Calculated properties

Formula & Space group & Case & Functional & Remark & Highest Γ-point phonon frequency [1/cm] \\
\hline
cubic Ba$_2$SrMoO$_6$ & Fm$\bar{3}$m & - & GGA-PBEsol & without LO-TO splitting & 816 \\
monoclinic ordered In$_{0.4}$Ga$_{0.6}$As$_{0.8}$Sb$_{0.2}$ & Cm & - & GFN1-xTB (tight binding) & without LO-TO splitting & 258 \\
trigonal ordered Sn$_{0.5}$Ge$_{1.5}$C & P3m1 & at 2.5 gigapascals & GGA-PBEsol & without LO-TO splitting & 652 \\
HfNb5 & Cmmm & - & r²SCAN & without LO-TO splitting & 181 \\
orthorhombic TaPt & Pmma & - & DFT-LDA & without LO-TO splitting & 183 \\
trigonal Sc$_2$GaN$_3$ & P3m1 & - & GGA-PBEsol & without LO-TO splitting & 668 \\
tetragonal Mg$_2$AgInSe$_4$ & I$\bar{4}$2m & at 3 gigapascals & GGA-PBEsol & without LO-TO splitting & 305 \\
trigonal ordered Sn$_2$PbSe$_{0.5}$Te$_{2.5}$ & P3m1 & - & GGA-PBEsol & without LO-TO splitting & 138 \\
trigonal ordered PtS$_{0.75}$Se$_{1.25}$ & P3m1 & +1% (0001) biaxial strain & rVV10 & without LO-TO splitting & 287 \\
rhombohedral ordered HgS$_{0.2}$Se$_{0.2}$Te$_{0.6}$ & R3m & -2% strain applied along the [0001] axis & SOGGA & without LO-TO splitting & 247 \\
Al4GeO8 & C2/m & +2% uniaxial strain along [100], other dimensions held & r²SCAN & without LO-TO splitting & 898 \\
K4SSe & P4/mmm & - & PET-MAD-S 1.6 (machine-learned potential) & without LO-TO splitting & 168 \\
cubic ScRuCoIn & F$\bar{4}$3m & - & r²SCAN & without LO-TO splitting & 231 \\
cubic Ba$_6$GeO$_8$ & Fm$\bar{3}$m & - & GGA-PBEsol & without LO-TO splitting & 451 \\
rhombohedral In$_7$N$_2$P$_4$As & R3m & -1.5% strain applied along the [11$\bar{2}$0] axis & PET-MAD-S 1.6 (machine-learned potential) & without LO-TO splitting & 533 \\
trigonal W$_3$VSi$_2$C$_6$ & P3m1 & at 5 gigapascals & GGA-PBEsol & without LO-TO splitting & 794 \\
monoclinic Sn$_3$S$_4$Se$_2$ & C2/m & - & rVV10 & without LO-TO splitting & 294 \\
tetragonal MgNb$_2$Ni$_3$ & P4/mmm & - & GGA-PBEsol & without LO-TO splitting & 290 \\
tetragonal BeAl$_2$SiP$_4$ & I$\bar{4}$2m & - & r²SCAN & without LO-TO splitting & 544 \\
tetragonal RuPt & P4/mmm & fixed CoPt cell & MACE-MPA-0 (machine-learned potential) & without LO-TO splitting & 241 \\
Cd2SnGeP4 & I-4 & +1.2% biaxial strain in the (100) plane & HSE & without LO-TO splitting & 369 \\
diyttrium carbide electride & - & shear strain of +4.5% between the [11$\bar{2}$0] and [1$\bar{1}$00] directions & HSE & without LO-TO splitting & 409 \\
orthorhombic LuAl$_2$N$_3$ & Imm2 & - & HSE & without LO-TO splitting & 709 \\
monoclinic GeSn$_4$C & Cm & at 1.5 gigapascals & GGA-PBEsol & without LO-TO splitting & 605 \\